LDA predicts that KAgO2 (Cmcm) has a theoretical density of 4.33 g/cm3. r²SCAN predicts that MnBe₂C₂ (manganese beryllium carbide) (P3̄m1) has a theoretical density of 4.26 g/cm3, an energy above the lowest-energy combination of other phases of 151 meV atom⁻¹, an atomization energy per atom of 5.26 eV per atom and a N(EF) of 0.05 per eV per atom. r²SCAN predicts that intermetallic Fe₃Rh (Pm3̄m) has a formation energy of -0.01 eV per atom. GGA-PBE gives TiVSb (P63/mmc) a mean atomic volume of 17.2 Å^3/atom. derived from the filling of voids (a learned potential's choice of filling) predicts that AsCuF₇ (Imma) has a Li insertion capacity of 49 mAh/g. GGA-PBE predicts that La₂TlGe₂ (lanthanum thallium germanide) (P4/mbm) has a theoretical density of 7.62 g/cm3, an energy above the lowest-energy combination of other phases of -26 meV atom⁻¹, an atomization energy per atom of 4.31 eV per atom and a N(EF) of 0.48 per eV per atom. r²SCAN predicts that Cs₃Sc₂Sb₃ (cesium scandium antimonide) (P6̄2m) has a formation energy of -0.57 eV per atom. r²SCAN predicts that BaMg₂FeH₈ (barium magnesium iron hydride) (P3̄m1) has a theoretical density of 3.37 g/cm3, an energy above the lowest-energy combination of other phases of -28 meV atom⁻¹ and an atomization energy per atom of 2.84 eV per atom.